Relaxed structures from a DFT study of these cases:
- a regular Si-Si bond with added H and F near the interface of SiO2 on Si(001) (model 3)
- a regular Si-Si bond near the interface of SiO2 on Si(001) (model 3)

They can include metastable forms and reference structures, such as a clean host or a free molecule. Learned potentials proposed many of the starting structures, and made any amorphous part.

A periodic cell (H6O69Si133), relaxed in r2SCAN:
208
Lattice="10.8886 0 0 0 10.8886 0 0.5359 0.1607 30.0152" pbc="T T T"
O 2.842 8.195 0.146
O 8.342 2.712 0.238
Si 4.429 4.121 0.605
Si 1.688 7.104 0.603
Si 3.958 9.319 0.625
Si 1.311 1.285 0.694
Si 9.171 9.108 0.747
Si 7.272 1.565 0.76
Si 9.456 3.778 0.833
Si 7.482 7.385 0.768
Si 2.856 5.419 1.843
Si 5.608 8.218 1.944
Si 2.855 0.041 1.963
Si 5.701 2.783 2.038
Si 8.352 5.527 1.97
Si 0.124 8.215 1.966
Si 8.331 10.857 2.097
Si 0.072 2.616 2.166
Si 4.257 1.397 3.318
Si 1.521 4.09 3.312
Si 4.255 6.771 3.267
Si 1.488 9.576 3.348
Si 7.009 4.171 3.395
Si 9.747 6.8 3.375
Si 6.874 9.575 3.41
Si 9.665 1.277 3.526
Si 2.89 8.167 4.641
Si 2.892 2.749 4.689
Si 0.201 5.445 4.731
Si 5.595 5.48 4.73
Si 8.317 8.179 4.693
Si 5.567 0.058 4.761
Si 8.325 2.756 4.762
Si 0.188 10.859 4.825
Si 1.557 1.387 6.103
Si 6.95 1.407 6.113
Si 4.243 4.102 6.08
Si 9.718 4.098 6.101
Si 1.554 6.827 6.067
Si 6.971 6.836 6.091
Si 4.217 9.535 6.068
Si 9.667 9.509 6.115
Si 2.897 5.469 7.447
Si 8.345 5.468 7.447
Si 0.172 8.165 7.442
Si 5.604 8.207 7.443
Si 0.178 2.732 7.458
Si 5.601 2.762 7.465
Si 2.905 10.907 7.466
Si 8.323 10.915 7.456
Si 4.279 1.385 8.837
Si 9.694 1.38 8.826
Si 1.536 4.093 8.805
Si 6.984 4.107 8.816
Si 4.257 6.836 8.812
Si 9.708 6.824 8.819
Si 1.516 9.549 8.802
Si 6.955 9.572 8.826
Si 5.645 0.061 10.234
Si 2.903 2.743 10.174
Si 8.33 2.74 10.197
Si 11.068 5.447 10.159
Si 5.636 5.479 10.164
Si 2.886 8.206 10.163
Si 8.334 8.206 10.158
Si 11.059 10.905 10.178
Si 1.554 1.365 11.533
Si 4.282 4.109 11.516
Si 9.686 4.122 11.534
Si 1.544 6.802 11.502
Si 6.988 6.846 11.529
Si 4.227 9.593 11.533
Si 9.688 9.555 11.536
Si 7.025 1.405 11.657
Si 11.108 2.779 12.836
Si 11.02 8.129 12.82
Si 5.623 8.245 12.836
Si 2.974 5.509 12.86
Si 8.329 5.482 12.915
Si 5.591 2.786 12.962
Si 2.879 10.913 12.958
Si 8.427 10.894 13.026
Si 1.599 4.139 14.16
Si 4.303 6.922 14.234
Si 1.447 9.464 14.17
Si 4.243 1.406 14.346
Si 9.722 1.579 14.287
Si 6.897 4.232 14.314
Si 9.675 6.848 14.28
Si 6.937 9.536 14.283
Si 11.132 5.482 15.512
O 10.765 1.083 15.637
Si 8.274 2.854 15.584
Si 2.854 8.205 15.567
Si 2.945 2.891 15.653
Si 5.664 5.71 15.696
Si 8.232 8.135 15.652
Si 5.617 10.912 15.676
Si 0.611 10.321 16.108
O 1.985 2.184 16.823
Si 9.982 3.912 16.767
Si 7.309 1.147 16.907
Si 4.103 4.515 16.887
Si 1.778 6.577 16.909
Si 9.428 9.616 16.938
Si 4.065 9.655 16.931
Si 0.382 2.044 16.992
Si 6.905 7.043 17.26
O 8.456 10.919 17.279
O 2.913 5.513 17.469
H 3.279 10.627 17.734
O 4.957 3.858 18.115
H 9.745 4.25 18.171
O 0.973 7.204 18.182
O 6.779 1.909 18.258
O 10.874 1.282 18.366
Si 5.434 8.507 18.392
O 9.726 8.85 18.369
Si 6.273 3.316 18.886
O 7.496 4.386 18.916
Si 10.53 7.596 19.011
O 9.534 6.313 19.067
Si 7.939 5.946 19.152
O 6.05 9.774 19.271
O 4.796 7.483 19.523
Si 10.799 1.24 19.986
O 5.797 3.065 20.391
O 9.248 1.209 20.491
O 0.651 2.572 20.5
O 11.017 8.074 20.479
O 0.604 10.755 20.531
O 4.621 0.738 20.735
O 7.618 6.273 20.722
Si 5.639 10.369 20.73
O 3.207 2.917 20.99
Si 4.538 7.635 21.123
Si 4.662 2.283 21.225
O 1.537 4.938 21.326
Si 10.899 9.456 21.315
O 3.001 7.229 21.408
O 6.989 10.898 21.423
Si 1.709 3.312 21.47
O 4.892 9.168 21.533
Si 8.557 0.265 21.627
O 9.325 9.73 21.604
O 5.456 6.656 22.019
Si 2.261 6.06 22.247
Si 6.949 6.067 22.185
O 6.919 4.505 22.631
O 0.78 9.252 22.719
O 5.145 2.462 22.764
O 1.374 2.789 22.961
O 8.74 0.968 23.064
O 3.38 5.234 23.077
O 1.264 6.732 23.32
O 7.687 6.91 23.357
Si 6.134 3.451 23.59
H 1.804 3.192 23.723
Si 0.633 8.117 23.866
O 9.977 7.83 24.17
O 7.146 2.531 24.449
Si 8.064 1.198 24.506
O 5.255 4.326 24.631
Si 3.851 5.112 24.607
Si 8.586 7.219 24.667
O 7.178 10.776 24.91
O 1.343 8.624 25.211
O 2.676 4.214 25.281
O 4.014 6.567 25.281
O 9.279 1.449 25.544
O 8.815 5.828 25.485
O 7.929 8.331 25.657
O 5.416 8.82 25.711
H 2.814 10.593 25.813
Si 6.869 9.532 25.912
O 0.746 2.669 26.165
Si 4.506 7.647 26.387
Si 2.116 9.434 26.379
Si 2.024 3.557 26.602
Si 10.137 2.239 26.654
O 9.361 3.629 26.995
Si 8.996 5.214 26.974
O 3.205 8.387 27.012
O 3.14 2.621 27.3
O 5.328 4.136 27.391
O 6.931 10.162 27.412
O 5.354 6.817 27.503
O 1.062 9.964 27.494
O 1.636 4.767 27.591
O 5.388 1.435 27.73
O 10.201 6.042 27.706
O 7.606 5.419 27.767
O 10.333 1.195 27.887
Si 4.588 2.815 27.989
Si 6.026 5.45 28.062
Si 6.17 0.222 28.482
Si 0.596 5.529 28.561
Si 11.03 10.769 28.553
O 9.937 9.745 29.184
O 1.406 6.723 29.29
H 7.733 7.306 29.35
O 5.117 10.189 29.299
O 7.237 0.919 29.472
O 4.431 3.121 29.575
O 10.93 4.452 29.62
H 2.373 2.402 29.733
O 5.79 5.358 29.673
O 1.006 0.335 29.84
